compound & case & theory & remark & result \\
\hline
near-interface C_O plus H in an a-Al2O3/a-InGa3Zn2O8 stack & 1.8 Å into the a-InGa3Zn2O8 from interface 1 & HISS & one site in one model; includes a wider rearrangement of the stack; an unsure charge correction; not checked against measurements & H binding energy at fixed charge state q = +2 (free-atom reference, positive = bound) 1.04 eV \\
reaction MoO2(acac)2(g) + 6 SiH4(g) → Mo(s) + 10/3 CH3CCH(g) + 6 SiO(g) + 37/3 H2(g) & acac: acetylacetonate & rev-vdW-DF2 & this method missed its lab check, putting depositions too far uphill & reaction energy (electronic) 13.69 eV; Δ_rG at 200 °C, p_i = 1 bar for every gas 2.92 eV; Δ_rG at 300 °C, p_i = 1 bar for every gas 0.90 eV; Δ_rG at 400 °C, p_i = 1 bar for every gas -1.12 eV \\